{"compound": "HfZrC", "space_group": "Pmn21", "system": "(100) surface, 10.0 Å film", "method": "PBEsol", "density of states within about 0.2 eV of the Fermi level [states/eV per atom]": 0.681}
{"compound": "monoclinic ordered Ta0.5Nb0.5N", "space_group": "Cm, monoclinic", "system": "neutral V_Ta center (site 1 of 2), pure-element reservoirs, 24-atom supercell", "method": "PBE", "formation energy [eV]": 3.09}
{"compound": "hexagonal Na3Sb", "space_group": "P6_3/mmc, hexagonal", "system": "(0001) surface, film thickness 14.3 Å", "method": "PBE+D3(BJ)", "ionization energy [eV]": 2.85, "measured": "Na3Sb (P63/mmc): ionisation energy 3.1 eV (film, photoelectric threshold energy, photoemission threshold)"}
{"compound": "orthorhombic ordered Hf0.25Zr0.75O2", "space_group": "Amm2, orthorhombic", "method": "PBE", "remark": "doubtful", "hole mass (harmonic mean over directions) [m_e]": 1.559}
{"compound": "tetragonal LaBC", "space_group": "I4mm, tetragonal", "system": "neutral V_B center, simulation box of 24 atoms", "method": "r2SCAN+D4", "density of states within about 0.4 eV of the Fermi level [states/eV per atom]": 0.412}
{"compound": "PbSn2O3", "space_group": "P21/m", "method": "PBE+D3(BJ)", "theoretical band gap [eV]": 0.23}
{"compound": "MoCoSi", "space_group": "Pnma", "system": "(100) surface, 12.1 Å film", "method": "PBE", "mean distance to the nearest neighbour [Å]": 2.351, "distance between the film's outermost nuclei [Å]": 11.75, "shortest distance between two atoms [Å]": 2.220}
{"compound": "rock-salt YbS", "space_group": "Fm-3m", "system": "(001) surface, 8.5 Å film", "method": "r²SCAN", "surface energy [J/m²]": 0.67}